Task: estimate the DFT-LDA result for polar Pca2₁ ZrO$_{2}$ with cation-site fractions of 3.12% Ge and 3.12% Ce (stress-free, one quasi-random Zr30GeCeO64 cell, uniform polarization reversal with the polar and spacer layers swapping roles) (remark: the same calculation in r2SCAN+rVV10 missed its lab check; real films switch at far lower fields).
Answer: E$_{c}$,int from the path's maximum slope, forward direction 7.7 MV/cm and E$_{c}$,int from the path's maximum slope, backward direction 8.5 MV/cm

Q: What does r2SCAN meta-GGA give for the polar Pca2₁ phase of Hf$_{0.5}$Zr$_{0.5}$O$_{2}$ with 6.25 cat.% Lu and compensating vacancies on 1.56% of O sites ((111) film at +2% biaxial strain, one quasi-random Hf15Zr15Lu2O63 cell, uniform polarization reversal with oxygen crossing the cation planes, through Pbcm) (remark: the same calculation in r2SCAN+rVV10 missed its lab check; real films switch at far lower fields)?
A: The E$_{c}$,int from the path's maximum slope, forward direction is 19.1 MV/cm and the E$_{c}$,int from the path's maximum slope, backward direction is 18.0 MV/cm.

Q: What does DFT (PBEsol) give for wurtzite AlN with Ca on 16.7% of the cation sites and Si on 16.7% of the cation sites ((0001) film at +1% biaxial strain, one quasi-random Al32Ca8Si8N48 cell, uniform polarization reversal through the layered hexagonal structure) (remark: the same calculation in r2SCAN+rVV10 missed its lab check; real films switch at far lower fields)?
A: The E$_{c}$,int from the path's maximum slope, forward direction is 34.1 MV/cm and the E$_{c}$,int from the path's maximum slope, backward direction is 35.2 MV/cm.

Q: What does r2SCAN meta-GGA give for polar Pca2₁ ZrO$_{2}$ with cation-site fractions of 3.12% Al and 3.12% V (stress-free, one quasi-random Zr30AlVO64 cell, uniform polarization reversal through the tetragonal structure) (remark: the same calculation in r2SCAN+rVV10 missed its lab check; real films switch at far lower fields)?
A: The E$_{c}$,int from the path's maximum slope, forward direction is 7.3 MV/cm and the E$_{c}$,int from the path's maximum slope, backward direction is 5.6 MV/cm.

Q: What does r2SCAN meta-GGA give for wz-Al$_{0.75}$Sc$_{0.25}$N with Hf and compensating vacancies on 6.25% and 2.08% of the cation lattice sites, respectively ((0001) film at -3% biaxial strain, one quasi-random Al32Sc12Hf3N48 cell, uniform polarization reversal through the layered hexagonal structure) (remark: the same calculation in r2SCAN+rVV10 missed its lab check; real films switch at far lower fields)?
A: The E$_{c}$,int from the path's maximum slope, forward direction is 32.8 MV/cm and the E$_{c}$,int from the path's maximum slope, backward direction is 33.3 MV/cm.

Q: What does DFT (PBEsol) give for the polar Pca2₁ phase of Hf$_{0.5}$Zr$_{0.5}$O$_{2}$ doped with C on 1.56% of anion sites and compensated by vacancies on 1.56% of O sites (stress-free, one quasi-random Hf16Zr16CO62 cell, uniform polarization reversal through the tetragonal structure) (remark: the same calculation in r2SCAN+rVV10 missed its lab check; real films switch at far lower fields)?
A: The E$_{c}$,int from the path's maximum slope, forward direction is 10.0 MV/cm and the E$_{c}$,int from the path's maximum slope, backward direction is 8.6 MV/cm.

Q: What does DFT (PBEsol) give for the polar Pca2₁ phase of Hf$_{0.75}$Zr$_{0.25}$O$_{2}$ with 6.25 cat.% Mg and compensating vacancies on 3.12% of O sites (stress-free, one quasi-random Hf23Zr7Mg2O62 cell, uniform polarization reversal with the polar and spacer layers swapping roles) (remark: the same calculation in r2SCAN+rVV10 missed its lab check; real films switch at far lower fields)?
A: The E$_{c}$,int from the path's maximum slope, forward direction is 11.5 MV/cm and the E$_{c}$,int from the path's maximum slope, backward direction is 6.2 MV/cm.

Task: estimate the r2SCAN meta-GGA result for wz-ZnO with Zr and compensating vacancies on 4.17% and 4.17% of the cation lattice sites, respectively (stress-free, one quasi-random Zn44Zr2O48 cell, uniform polarization reversal through the layered hexagonal structure) (remark: the same calculation in r2SCAN+rVV10 missed its lab check; real films switch at far lower fields).
Answer: E$_{c}$,int from the path's maximum slope, forward direction 13.3 MV/cm and E$_{c}$,int from the path's maximum slope, backward direction 12.8 MV/cm